monoclinic hafnium oxide in No. 14, O-site Te, O site type: 4 × Hf at mean 2.20 Å, spin polarization 1 μB at q = +5 and 0 μB at q = +4, metastable minimum used for q = +5 by HISS (remark: it has rearranged away from the named sites; one charge is never the lowest (negative U); an unsure charge correction; such values missed their lab check) → PL band width W(0 K) for electron capture by the +5 state 0.52 eV
(2×2)-O/Ru(0001) (0.25 ML, hcp hollow), N atom (bonded to 2 C and Si; one of 2 alike) of intact adsorbed SiMe2(NMe2)2, adsorbed at an areal density of 0.99/nm² by r2SCAN+rVV10 → d_min(N–C) 1.41 angstrom, distance from N to its farthest bonded C neighbor 1.45 angstrom, internuclear distance of the nitrogen-silicon bond 1.75 angstrom, vertical distance above the highest heavy atom of the adsorbate-free surface 2.6 angstrom
decomposition of surface-bound CF3CO to surface-bound CF2CO and fluorine adatom on Ir(211) by harmonic transition-state theory on rev-vdW-DF2 (remark: this method missed its lab check on barriers) → log10 of the forward rate constant in s⁻¹ at 200 °C 1.5, log10 of the forward rate constant in s⁻¹ at 300 °C 3.5, log10 of the forward rate constant in s⁻¹ at 400 °C 5.0, log10 of the reverse rate coefficient in s⁻¹ per surface site at 300 °C, for unit coverages of the reacting species 2.0
t-ZrO2:Sb (P42/nmc) with 18.8% Sb on the cation sublattice and 4.69% charge-compensating V_O on the O sublattice, no applied stress, one SQS realization with cell contents Zr26Sb6O61 by DFT-LDA (remark: not checked against measurements; the tetragonal cell is distorted, and is tetragonal only on average) → smallest pseudocubic lattice constant 5.086 angstrom, median of the three pseudocubic lattice parameters 5.093 angstrom, maximum pseudocubic lattice parameter 5.169 angstrom
SiH(GeH3)(OH)-GeH3 in water, reactant state, dash marks the bond to be attacked by B3LYP-D4/C-PCM → Si(central)–Ge(leaving) bond length 2.397 angstrom
amorphous indium gallium zinc oxide with an atomic ratio of In:Ga:Zn = 2:2:1, Zn atom (bonded to 4 O at 1.95 to 2.01 Å), quenched structure 7, no defects by HSE06 on r2SCAN geometries (remark: such values missed their lab check; a learned potential made the glass; the sign means little, as η is near 1) → ⁶⁷Zn NQCC (C_Q) -12.1 MHz
reaction Al(MeCp)Cl* → Al(MeCp)* + Cl* on Al/Sc-terminated Al3Sc(111) by harmonic transition-state theory on rev-vdW-DF2 (remark: this method missed its lab check on barriers) → log10 of the forward rate constant in s⁻¹ at 200 °C 11.9, log10 of the forward rate constant in s⁻¹ at 300 °C 12.1, log10 of the forward rate constant in s⁻¹ at 400 °C 12.2, log10 of the reverse rate coefficient in s⁻¹ per surface site at 300 °C, for unit coverages of the reacting species 10.5
aqueous oxidation of the Si-P bond of SiH2(OH)-PH2 (a cluster model of phosphorus-doped silicon) by HO2⁻, 3 extra explicit H2O, [etchant] = 1 M, multistep oxidation pathway by ωB97M-V/SMD//B3LYP-D4 (remark: this method missed its lab check; the change with temperature is unreliable) → maximum Gibbs energy rise from the reactants or any minimum to a later transition state at 80 °C 49.2 kJ mol⁻¹, log10 of the per-bond transition state theory rate in s⁻¹ at 80 °C in 1 M etchant 5.6
gaseous PtO3⁺, doublet, cation of: platinum trioxide by ωB97X-D3(BJ) → charge on the Pt atom from Hirshfeld population analysis (HPA) 1.02 e, charge on each oxygen atom by Hirshfeld partitioning -0.01 e, Hirshfeld ρ_s(Pt) 0.17, minimum Hirshfeld atomic spin population ρ_s(O) -0.80, maximum Hirshfeld N_α − N_β on one O atom 0.81
Pt (platinum) in No. 225, free-standing 0.73 nm diameter [111] nanowire, longitudinal transport at 300 K, 19 atoms per period by GGA-PBEsol (remark: not checked against measurements) → conductance in the ballistic limit (Fermi energy shifted by -0.2 eV) 4.30 G₀, conductance in the ballistic limit (Fermi energy shifted by -0.1 eV) 5.10 G₀, conductance in the ballistic limit (Fermi energy shifted by +0.1 eV) 5.02 G₀, conductance in the ballistic limit (Fermi energy shifted by +0.2 eV) 4.52 G₀
amorphous indium gallium zinc oxide with an atomic ratio of In:Ga:Zn = 1:3:2, O atom (bonded to 2 Ga and 1 Zn; 2.90 Å from the defect) at interstitial H (charge +1; as a hydroxyl; nearest metals Ga at 2.3 Å, Zn at 2.4 Å, Ga at 3.3 Å, Zn at 3.3 Å and Zn at 3.4 Å) by HSE06 on r2SCAN geometries (remark: such values missed their lab check; a learned potential made the glass) → nuclear quadrupole coupling constant C_Q of ¹⁷O 6.47 MHz
otherwise H-covered GaN(0001), with one Mg atom in the nearest like top site that isn't bonded to the site, reaction CH3* + H* → CH4(g) (recombinative desorption) at two neighbouring top atoms (Ga-CH3 and Ga-H), H on three top atoms in four, 1.05 nm² cell by rev-vdW-DF2//r2SCAN+rVV10 (remark: not checked against measurements; other bonds change too; the surface rearranged as it relaxed) → reaction energy to the separated products -0.09 eV, ΔE(ads. products), pre-desorption reaction energy -0.31 eV
initially bare TiN(100), after adsorbing 2.8 Br per nm², removal of one surface atom as TiBr(g), 0.71 nm² cell by r2SCAN+rVV10 (remark: not checked against measurements; an upper bound) → energy required for removal at the least strongly held site found, any ligands being taken from the surface 7.71 eV
gas-phase reaction MoCl3(NMe2)2 → MoCl2(NMe2)2 + Cl by ωB97M-V//PBE0-D3(BJ) (remark: a ground state's spin is unsure) → bond strength as the dissociation enthalpy at T = 298 K 262.2 kJ mol⁻¹, ΔG_rxn at 298 K and 1 bar 226 kJ mol⁻¹, ΔG_rxn at 500 K and 1 bar 201 kJ mol⁻¹, ΔG_rxn at 700 K and 1 bar 177 kJ mol⁻¹
rock-salt ScBi in Fm-3m, r2SCAN structure by PBEsol + Boltzmann transport with a constant mean free path (remark: the same calculation in r2SCAN missed its lab check; without dispersion, so weakly bound layers or chains may lie too far apart; the mean Hall coefficient's sign depends on the scattering that is assumed) → low-field Hall coefficient R_0 at T = 295 K -4.96 ×10⁻¹⁰ m³/C
amorphous indium gallium zinc oxide with an atomic ratio of In:Ga:Zn = 1:1:2, O atom (bonded to 1 Ga and 2 Zn; 3.97 Å from the defect) at interstitial H (charge +1; as a hydroxyl; nearest metals Ga at 2.4 Å, Zn at 2.6 Å, Zn at 2.8 Å, Ga at 2.8 Å and In at 3.0 Å) by LAK on r2SCAN geometries (remark: such values missed their lab check; a learned potential made the glass) → nuclear quadrupole coupling constant C_Q of ¹⁷O 3.93 MHz